Computed values

Formula & Case & Method & Result \\
\hline
AsNi2Se2 & nanosheet, two layers, parallel, Se over Se & DFT (LDA) & density of states within about 0.2 eV of the Fermi level 0.550 states/eV per atom \\
NbSeTe & nanosheet, two layers, turned 180°, Se over Nb & r²SCAN+D3(BJ) & density of states within about 0.2 eV of the Fermi level 0.988 states/eV per atom; binding energy of the two layers 0.431 J/m² \\
Se2Ta & nanosheet, two layers, parallel, Se over Se & HSEsol & density of states within about 0.2 eV of the Fermi level 0.474 states/eV per atom \\
PbZnSe2 & sheet, two layers, parallel, Se over a hollow & DFT (LDA) & density of states within about 0.2 eV of the Fermi level 0.389 states/eV per atom \\
InSb2Se & nanosheet, two layers, turned 180°, Sb over Se & mBEEF & density of states within about 0.2 eV of the Fermi level 0.406 states/eV per atom \\
Ni2SnTe2 & nanosheet, two layers, turned 180°, Te over Te & HSE06+D3(BJ) & density of states within about 0.2 eV of the Fermi level 0.431 states/eV per atom \\
Co2AsTe2 & sheet & HISS+SOC & density of states within about 0.2 eV of the Fermi level 0.149 states/eV per atom \\
NiTe & sheet, two layers, turned 180°, Te over Ni & HSE06+D3(BJ) & density of states within about 0.2 eV of the Fermi level 0.570 states/eV per atom \\